DFT results

crystal  symmetry  system  functional  result  expt.
L12 TiAl3  Pm-3m  -  GGA-PBEsol  bulk modulus B0 112 GPa  TiAl3 (tI8, I4/mmm): bulk modulus = 105.6 GPa (polycrystal, average of single-crystal constants)
Pd2ZnZr  P63/mmc  -  HSE  calculated energy gap 0.0 eV  -
ordered MgSe0.25Te0.75  I-42m  biaxially strained by +1.6% in the (001) plane  r2SCAN+D4  calculated smallest valence-to-conduction band gap at the same k-point 2.773 eV  -
IrNi2  P-6m2  -  PET-OMat-S (machine-learned potential)  heat of formation 0.1 eV atom⁻¹  -
SnGe3C2  Cm  at 8 GPa  DFT-LDA  electronic DOS in a window of about ±0.2 eV centered on the Fermi energy 0.226 states/eV per atom  -
AsOsPd  F-43m  -  RPA@r2SCAN  heat of formation 0.1 eV atom⁻¹  -
S6SnTiZr  P3m1  -  rVV10  lowest zone-center optical phonon frequency (negative if imaginary) -61.12 cm-1  -
AuB  I4/mmm  -  GGA-PBEsol  lowest zone-center optical phonon frequency (negative if imaginary) 76.93 cm-1; e-ph resistivity at 300 K (I ∥ ab) 12.92 uOhm cm; ρc (phonon-limited, 300 K) 26.67 uOhm cm; electron-phonon coupling strength λ 0.622; electronic MFP λe (T = 300 K) 7.100 nm  -
Li2SrBr4  C2/m  -  GGA-PBEsol  volume per atom 30 Å3/atom  -
ZrRh2Zn  Fm-3m  on the lattice of TiRh2Zn  r²SCAN  electron-phonon coupling strength λ 0.098; electronic MFP λe (T = 300 K) 30.07 nm  -
K3ORb3Se2  Fmm2  -  GGA-PBEsol  hole eff. mass (directional harmonic avg.) 0.705 m0  -
scandium sesquisulfide  R-3  -  GGA-PBEsol  volume per atom 21 Å3/atom  -
BInSb2  P-4m2  -  PET-OMat-S (machine-learned potential)  volume per atom 26 Å3/atom  -
La2Zn3  P-3m1  -  vdW-DF-cx  electronic DOS in a window of about ±0.2 eV centered on the Fermi energy 0.773 states/eV per atom  -
InPdZr6  Pm-3  -  GGA-PBEsol  volume per atom 21 Å3/atom  -
CdCs2F6Na  Fm-3m  biaxially strained by +1.2% in the (001) plane  r²SCAN  density 4.755 g/cm^3; nearest-neighbor distance averaged over all atoms 2.365 angstrom; shortest Cs–neighbor distance in the first coordination shell 3.159 angstrom; longest Cs–X distance (X = first-shell neighbor) 3.191 angstrom; relative change in the (001) interplanar spacing -0.889 %  -